compound; symmetry; case; functional; remark; result
ScBiO4; P2/c; (001) surface, 10.6 Å film; hybrid DFT (HSE06); -; theoretical smallest direct gap 2.221 eV
RbK2Cl3 (rubidium potassium chloride); Immm; (010) slab, 6.4 Å thick layer; DFT (r2SCAN); -; "mean distance to the nearest neighbour 3.146 Å; distance between the film's outermost nuclei 3.452 Å; shortest distance between two atoms 3.116 Å"
ZrSnS4 (zirconium tin sulfide); Pmn2_1; sheet, number of layers: 2; HLE17; doubtful; hole mass (harmonic mean over directions) 0.427 m_e
Zr2AuAl2 intermetallic; P4/mbm; Pt(Au) center, site fraction 1/8; r2SCAN+SOC; -; density of states within about 0.4 eV of the Fermi level 0.378 states/eV per atom
ordered Cd0.25Hg0.75S0.25Te0.75; Amm2; Zn(Cd) center, site fraction 1/4; r2SCAN+rVV10; -; substitution energy 0.2 eV
Ta2RuSi2; C2/m; Cu substituting for Ru, 1 in 6; DFT (PBEsol); -; substitution energy 2.2 eV
TiPdSi (titanium palladium silicide); Pnma; (001) slab, 11.0 Å thick layer; r2SCAN+D3(BJ); -; surface energy 2.8 J/m2
IrAl3 intermetallic; Pnma; Si(Al) center (site 1 of 2), site fraction 1/24; DFT (PBEsol); -; substitution energy 0.5 eV
Co4PtNiAl2 intermetallic; C2/m; Co(Al)^0 center, 32-site supercell, all Δμ = 0 relative to the elemental phases; MACE-MPA-0 (machine-learned potential); -; formation energy 1.2 eV
ordered AgInSe0.5Te1.5; C2; -; MACE-MPA-0 (machine-learned potential); -; volume 34 Å³/atom
HfTi3CN3; Amm2; -; WC; -; density of states within about 0.4 eV of the Fermi level 0.369 states/eV per atom
Zr3ZnN (zirconium zinc nitride); Cmcm; (110) slab, 6.4 Å thick layer; DFT (r2SCAN); -; surface energy 2.1 J/m2
Nb4Ru5Ir intermetallic; P-1; (100) slab, 8.9 Å thick layer; r2SCAN-L; -; theoretical band gap 0.0 eV
NbVC (niobium vanadium carbide); C2/m; (010) slab, 7.5 Å thick layer; DFT (PBEsol); -; work function 3.5 eV
Zr4Co7Ge6 (zirconium cobalt germanide); Im-3m; Ni(Co) center (6-fold site), site fraction 1/14; hybrid DFT (HSE06); -; density of states within about 0.4 eV of the Fermi level 0.386 states/eV per atom
InGaAl4P6 (indium gallium aluminum phosphide); P3m1; In(P)^0 center (site 5 of 6), 36-site supercell, all Δμ = 0 relative to the elemental phases; DFT (r2SCAN); -; formation energy 4.4 eV
HfNb5C3N3; P3m1; neutral C-on-N antisite (site 2 of 3), 48-atom cell; AM05; -; density of states within about 0.4 eV of the Fermi level 0.350 states/eV per atom
Sr4O3F2 (010); C2/m; 5.4 Å thick layer; HSEsol; -; ionization potential 3.9 eV
ordered Hg0.2Zn0.8S0.6Se0.4 (100); Imm2; 7.9 Å thick layer; DFT (LDA); -; electron affinity 4.2 eV
Nb2Al3 intermetallic; C2/m; (100) slab, 3.5 Å thick layer; DFT (r2SCAN); -; density of states within about 0.2 eV of the Fermi level 0.668 states/eV per atom
ordered Mg0.4Zn0.6S0.2Se0.8; Imm2; Cu(Mg) center (next to 4 Se), site fraction 1/10; DFT (PBEsol); -; "net spin moment of the cell 0.999 μB; largest spin moment on one atom 0.280 μB"
CdSn2I6 (cadmium tin iodide); C2/m; sheet, number of layers: 2; rVV10; -; cleavage energy 0.3 J/m2
Na3BrI2 (110); I4/mmm; 12.6 Å thick layer; r2SCAN-L; -; electron affinity 1.8 eV
Sc4Ni3PtCu4Sn4; P-43m; -; DFT (PBEsol); -; "reflectance at 589 nm 50.27 %; extinction coefficient at 589 nm 2.851; refractive index at 193 nm 1.492; extinction coefficient at 193 nm 2.445"